Calculated properties

Calculations on rhombohedral Co1 K1 Te2 in R3m with r2SCAN yield an electron effective mass of 0.35 m_e.
Calculations on trigonal I6 Ru1 Zr1 in P31m with r2SCAN+rVV10 yield an electron effective mass of 1.24 m_e.
With PBEsol+D3(BJ), we obtain for hexagonal Ag1 Cs1 S1 in P6_3/mmc an electron effective mass of 0.13 m_e.
With r2SCAN+D3(BJ), we obtain for tetragonal Cs2 I2 K2 O1 in I4/mmm an electron effective mass of 0.36 m_e.
Calculations on rhombohedral Be1 Cl6 Ge1 K2 in R3 with r2SCAN+SOC yield an electron effective mass of 1.13 m_e.
Calculations on rhombohedral Ag2 Br2 K1 Li2 N1 in R-3m with PBEsol yield an electron effective mass of 0.22 m_e.
With LDA, we obtain for monoclinic C2 Mg1 N2 S2 in P2_1/c an electron effective mass of 1.06 m_e.
Calculations on tetragonal In2 Ni4 P1 Sb1 Ti4 in I-4 with r2SCAN+rVV10 yield an electron effective mass of 0.58 m_e.
Calculations on Li4Sr3SnSiN6 in Cm with MS0 yield an electron effective mass of 0.38 m_e.
Calculations on rhombohedral ordered Rb2Se0.5Te0.5 in R-3m with HLE16 yield an electron effective mass of 0.43 m_e.
Calculations on CaB2S4 in Cccm with LDA yield an electron effective mass of 0.57 m_e.
With r2SCAN-L, we obtain for tetragonal Ge1 P2 Sr1 in I-42d an electron effective mass of 0.42 m_e.
With TM, we obtain for rhombohedral Ba3 O9 Sc4 in R-3m an electron effective mass of 1.73 m_e.
With PBEsol+D3(BJ)+U, we obtain for Cd2Zn4SeTe5 in P3m1 an electron effective mass of 0.08 m_e.
Calculations on cubic Ca1 F6 Rb2 Zn1 in Fm-3m with BEEF-vdW yield an electron effective mass of 0.56 m_e.
Calculations on rhombohedral Cu1 S1 Te1 Y1 in R-3m with LDA yield an electron effective mass of 0.47 m_e.
With vdW-DF-C09, we obtain for rhombohedral La1 Li1 S2 in R3m an electron effective mass of 0.82 m_e.
Calculations on TiN2O6F2 in P-3 with r2SCAN+D3(BJ) (remark: doubtful) yield an electron effective mass of 5.98 m_e.
With r2SCAN, we obtain for triclinic As1 B5 Bi1 P2 Sb1 in P1 (remark: doubtful) an electron effective mass of 0.29 m_e.
Calculations on GaAlNP in Pmc21 with SCAN+rVV10 yield an electron effective mass of 0.28 m_e.
Calculations on monoclinic ordered MgS0.6Se0.4 in Cm with optB88-vdW+U yield an electron effective mass of 0.23 m_e.
Calculations on trigonal Cd1 Pb1 S1 Te1 in P3m1 with r2SCAN yield an electron effective mass of 0.42 m_e.
With PBEsol, we obtain for monoclinic Cs1 O4 Ta1 Tl2 in Cm an electron effective mass of 0.85 m_e.
Calculations on triclinic Al1 P1 Se3 Te1 in P1 with HSE06 yield an electron effective mass of 0.59 m_e.
With r2SCAN, we obtain for trigonal Cd1 Mg1 S3 Sn1 in P3m1 an electron effective mass of 0.29 m_e.
Calculations on Na4CsI5 in Immm with r2SCAN yield an electron effective mass of 0.32 m_e.
With r2SCAN, we obtain for monoclinic Ga1 In3 N6 Sc2 in C2/m an electron effective mass of 0.20 m_e.
With PBEsol, we obtain for RbAgTiF6 in P312 (remark: doubtful) an electron effective mass of 4.68 m_e.
With PBEsol, we obtain for rhombohedral Be1 Mg1 S4 Zn2 in R3m an electron effective mass of 0.22 m_e.
Calculations on GaVO4 in F-43m with PBEsol+U (remark: doubtful) yield an electron effective mass of 6.22 m_e.
Calculations on orthorhombic Ba1 O3 Zn2 in Immm with PBEsol yield an electron effective mass of 0.29 m_e.
Calculations on rhombohedral Bi1 Lu2 O6 P1 in R3m with r2SCAN+rVV10 yield an electron effective mass of 0.89 m_e.